According to DFT (PBEsol), tellurium-doped HfO2, antipolar orthorhombic phase (Pbca), dopant concentration 6.25% of cation sites (cell and ions relaxed to zero stress, single Hf30Te2O64 SQS cell) (remark: not checked against measurements) has a shortest edge of the pseudocubic cell of 5.009 Å, a middle edge of the pseudocubic cell of 5.067 Å and a longest edge of the pseudocubic cell of 5.233 Å.

At the r2SCAN meta-GGA level, an O atom (of a hydroxyl; neighbours Zn at 2.08 Å (which has 4 O), In at 2.17 Å (5 O), In at 2.31 Å (5 O); H at 1.009 Å; 1.01 Å from the defect) at interstitial H (charge +1; as a hydroxyl; nearest metals Zn at 2.4 Å, In at 2.5 Å, In at 2.6 Å, In at 2.7 Å and In at 2.7 Å) in amorphous phase of In-Ga-Zn-O with 4:1:1 cation stoichiometry (remark: such values missed their lab check; a learned potential made the glass) shows a quadrupole coupling C_Q of ¹⁷O of -3.45 MHz and a field-gradient asymmetry η of 0.75.

At the HSE06 hybrid DFT level, Al atom occupying the N lattice site of a freestanding h-BN single layer (remark: the same atoms are lower as another defect; depends on the cell's size; a lower bound, as the guest's own compounds aren't counted; not checked against measurements) shows a formation energy when neutral (B-rich, with Al from fcc Al) of 6.58 eV and a formation energy when neutral (N-rich, with Al from fcc Al) of 9.24 eV.

At the rev-vdW-DF2 level, AlH2I adsorbed on Mo(110) (remark: a bond is so stretched that an adsorbate may be little more than its pieces) shows a zero-point energy change on adsorption of 0.03 eV, a net Bader charge on the adsorbate of -0.35 e, a work function change on adsorption (one adsorbate per 1.12 nm²) of -0.13 eV and a highest harmonic wavenumber of the adsorbate of 1862 cm-1.

According to r2SCAN+rVV10 on rev-vdW-DF2 geometries, an ordered monolayer of the phosphonic acid C2H7O3P (R-PO(OH)2 → RPO3H* + H*, R = ethyl, H* on a surface anion) on bare monoclinic HfO2(001) (remark: this kind of calculation missed its lab check; at one density or more, protons moved, so the layer isn't quite the equation's product; at one density or more, includes a rearrangement of the surface) has a packing density with the lowest energy per molecule (out of 2.53 and 3.79) of 2.53 molecules/nm².

At the r2SCAN+rVV10//rev-vdW-DF2 level, CH3CH2CH3 on Si-terminated tetragonal WSi2(112) (remark: the same calculation in rev-vdW-DF2 missed its lab check) shows an adsorption energy (negative if bound) of -0.32 eV and a formation energy (against CH4(g) and H2(g)) of 1.19 eV.

According to r2SCAN+rVV10 on rev-vdW-DF2 geometries, an ordered monolayer of the aminosilane C16H34F3NSi (O-H* + R-SiMe2(NMe2) → O-SiMe2R* + HNMe2, R = 12,12,12-trifluorododecyl) on α-quartz SiO2(0001) with 9.7 geminal silanols per nm² (3.25 molecules per nm², 2 per cell) (remark: not checked against measurements) has a reaction energy per molecule (from the uncoated surface and the gas, negative if favourable) of -1.10 eV.

According to LAK on r2SCAN geometries, an O atom (bonded to 4 In; 3.89 Å from the defect) at an O vacancy (charge 0; the missing O was bonded to 3 In and 1 Zn; nearest metals In at 1.7 Å, In at 1.9 Å, Zn at 2.2 Å, In at 2.7 Å and In at 3.5 Å) in amorphous In-Ga-Zn oxide (In:Ga:Zn = 5:1:3) (remark: such values missed their lab check; a learned potential made the glass) has a quadrupole coupling C_Q of ¹⁷O of 0.99 MHz.